First-principles data

Task: estimate the r²SCAN+rVV10 result for the reaction Hf-O + H2O → Hf-OH + H-O of one molecule with one Hf-O bond in glassy HfO₂ (at one 2.2 Å bond picked as typical, with the attacked Hf bonded to 6 O, and the leaving O to 4 Hf at angles of 99°, 102° and 105° to the bond, before the molecule comes) (remark: a learned potential made the glass).
Answer: atoms-in-molecules (AIM) charge on the Hf undergoing attack 2.64 e and Bader charge of the leaving oxygen -1.34 e

Task: estimate the r²SCAN+rVV10 result for the reaction Hf-N + HF → Hf-F + H-N of one molecule with one Hf-N bond in amorphous Hf2Si2O5N2 (at one 2.21 Å bond picked for a low transition state, with the attacked Hf bonded to 3 O and 4 N, and the leaving N to 2 Si and 2 Hf at angles of 94°, 94° and 142° to the bond, before the molecule comes) (remark: a learned potential made the glass).
Answer: atoms-in-molecules (AIM) charge on the Hf undergoing attack 2.52 e and Bader charge of the leaving nitrogen -2.16 e